Simulation summary

Task: estimate the r²SCAN+rVV10 result for atomic H on unsupported 1L WS2 (coverage of 0.72 nm⁻²).
Answer: energy cost of deforming the surface to its adsorbed geometry 0.31 eV, ΔE_int of the deformed adsorbate and slab -0.77 eV, non-local dispersion part of the adsorption energy -0.03 eV, ΔZPE of adsorption 0.20 eV and highest normal-mode wavenumber of the adsorbate in the harmonic approximation 1898 1/cm

Q: What does r²SCAN+rVV10 give for Co(CO)3(NO) adsorption on OH- and H-covered Si(100)-2×1, one OH and one H per dimer, all OH on the same side of the row (molecularly adsorbed at 0.85 per nm²) (remark: at best metastable, as a reacted form is lower in r2SCAN+rVV10)?
A: The energy cost of deforming the surface to its adsorbed geometry is 0.05 eV, the adsorbate distortion energy is 0.00 eV, the ΔE_int of the deformed adsorbate and slab is -0.45 eV and the non-local dispersion part of the adsorption energy is -0.25 eV.

Q: What does r²SCAN+rVV10 give for InEt3 adsorbed on bare wurtzite ZnO(10-10) (molecularly adsorbed at 0.75 per nm²) (remark: partly dissociated, with a bond stretched by over 18%; at best metastable, as a reacted form is lower in r2SCAN+rVV10)?
A: The energy cost of deforming the surface to its adsorbed geometry is 0.76 eV, the adsorbate distortion energy is 1.50 eV, the ΔE_int of the deformed adsorbate and slab is -4.57 eV and the non-local dispersion part of the adsorption energy is -0.67 eV.

Q: What does r²SCAN+rVV10 give for Hf(NEtMe)4 adsorbed on Si0.5Ge0.5(100)-(2×1), with one H on each dimer atom (coverage 0.41 per nm², intact) (remark: one random arrangement of the alloy)?
A: The energy cost of deforming the surface to its adsorbed geometry is 0.01 eV, the adsorbate distortion energy is 0.05 eV, the ΔE_int of the deformed adsorbate and slab is -0.80 eV and the non-local dispersion part of the adsorption energy is -0.62 eV.

Q: What does r²SCAN+rVV10 give for Ru(EtCp)2 adsorbed on bare rutile SnO2(110) (coverage 0.78 per nm², intact)?
A: The energy cost of deforming the surface to its adsorbed geometry is 0.32 eV, the adsorbate distortion energy is 0.38 eV, the ΔE_int of the deformed adsorbate and slab is -2.43 eV and the non-local dispersion part of the adsorption energy is -0.81 eV.

Q: What does r²SCAN+rVV10 give for acetylacetone (enol) adsorbed on W(110), with half a layer of O in threefold hollows (2×1) (molecularly adsorbed at 0.88 per nm²)?
A: The energy cost of deforming the surface to its adsorbed geometry is 0.63 eV, the adsorbate distortion energy is 5.61 eV, the ΔE_int of the deformed adsorbate and slab is -7.45 eV and the non-local dispersion part of the adsorption energy is -0.73 eV.

Task: estimate the r²SCAN+rVV10 result for Pt(MeCp)Me3 adsorbed on bare Ru(0001) (molecularly adsorbed at 0.99 per nm²) (remark: partly dissociated, with a bond stretched by over 18%; at best metastable, as a reacted form is lower in r2SCAN+rVV10).
Answer: energy cost of deforming the surface to its adsorbed geometry 0.37 eV, adsorbate distortion energy 4.10 eV, ΔE_int of the deformed adsorbate and slab -6.30 eV and non-local dispersion part of the adsorption energy -1.21 eV

Task: estimate the r²SCAN+rVV10 result for SiH4 on non-crystalline Si3N4 with surface densities of 4.3 F and 4.3 NH per nm² (molecularly adsorbed at 0.86 per nm²) (remark: one small patch, and a learned potential made the glass; the surface is metastable, as it has a lower form).
Answer: energy cost of deforming the surface to its adsorbed geometry 0.00 eV, adsorbate distortion energy 0.00 eV, ΔE_int of the deformed adsorbate and slab -0.28 eV, non-local dispersion part of the adsorption energy -0.17 eV, ΔZPE of adsorption 0.03 eV and highest normal-mode wavenumber of the adsorbate in the harmonic approximation 2257 1/cm

Q: What does r²SCAN+rVV10 give for iPrOH adsorbed on a free monolayer of WSe2 (coverage 0.66 per nm², intact)?
A: The energy cost of deforming the surface to its adsorbed geometry is 0.00 eV, the adsorbate distortion energy is 0.00 eV, the ΔE_int of the deformed adsorbate and slab is -0.34 eV and the non-local dispersion part of the adsorption energy is -0.23 eV.

Q: What does r²SCAN+rVV10 give for AlCl3 adsorption on clean P4_2/mnm TiO2(110) (molecularly adsorbed at 0.87 per nm²)?
A: The energy cost of deforming the surface to its adsorbed geometry is 2.28 eV, the adsorbate distortion energy is 3.13 eV, the ΔE_int of the deformed adsorbate and slab is -8.02 eV, the non-local dispersion part of the adsorption energy is -0.51 eV, the ΔZPE of adsorption is 0.04 eV and the highest normal-mode wavenumber of the adsorbate in the harmonic approximation is 549 1/cm.

Q: What does r²SCAN+rVV10 give for MgCp2 adsorbed on bare TiN(100) (coverage 0.86 per nm², intact) (remark: the program warned about an electronic state)?
A: The energy cost of deforming the surface to its adsorbed geometry is 0.04 eV, the adsorbate distortion energy is 0.01 eV, the ΔE_int of the deformed adsorbate and slab is -0.87 eV and the non-local dispersion part of the adsorption energy is -0.48 eV.

Task: estimate the r²SCAN+rVV10 result for Al2Me6 adsorbed on α-cristobalite SiO2(101) with 4.9 single silanols per nm² (molecularly adsorbed at 0.61 per nm²) (remark: partly dissociated, with a bond stretched by over 18%).
Answer: energy cost of deforming the surface to its adsorbed geometry 0.57 eV, adsorbate distortion energy 1.27 eV, ΔE_int of the deformed adsorbate and slab -2.56 eV and non-local dispersion part of the adsorption energy -0.39 eV

Q: What does r²SCAN+rVV10 give for HF on unpassivated, bare Al(111) (molecularly adsorbed at 0.91 per nm²)?
A: The energy cost of deforming the surface to its adsorbed geometry is 0.00 eV, the adsorbate distortion energy is 0.01 eV, the ΔE_int of the deformed adsorbate and slab is -0.18 eV, the non-local dispersion part of the adsorption energy is -0.04 eV, the ΔZPE of adsorption is 0.01 eV and the highest normal-mode wavenumber of the adsorbate in the harmonic approximation is 3758 1/cm.

Task: estimate the r²SCAN+rVV10 result for F adatom on clean InP(110) (coverage of 0.68 nm⁻²).
Answer: energy cost of deforming the surface to its adsorbed geometry 0.88 eV, ΔE_int of the deformed adsorbate and slab -4.25 eV, non-local dispersion part of the adsorption energy -0.04 eV, ΔZPE of adsorption 0.04 eV and highest normal-mode wavenumber of the adsorbate in the harmonic approximation 543 1/cm

Task: estimate the r²SCAN+rVV10 result for atomic N adsorbed on bare θ-TaN(0001), ending in Ta (coverage of 1.12 nm⁻²) (remark: the surface is metastable, as it has a lower form).
Answer: energy cost of deforming the surface to its adsorbed geometry 0.10 eV, ΔE_int of the deformed adsorbate and slab -7.89 eV, non-local dispersion part of the adsorption energy -0.11 eV, ΔZPE of adsorption 0.09 eV and highest normal-mode wavenumber of the adsorbate in the harmonic approximation 616 1/cm

Task: estimate the r²SCAN+rVV10 result for nitrogen adatom on bare amorphous InGaZnO4 (coverage of 0.86 nm⁻²) (remark: one small patch, and a learned potential made the glass; a bond of the surface opens).
Answer: energy cost of deforming the surface to its adsorbed geometry 2.17 eV, ΔE_int of the deformed adsorbate and slab -4.45 eV, non-local dispersion part of the adsorption energy -0.06 eV, ΔZPE of adsorption 0.11 eV and highest normal-mode wavenumber of the adsorbate in the harmonic approximation 1111 1/cm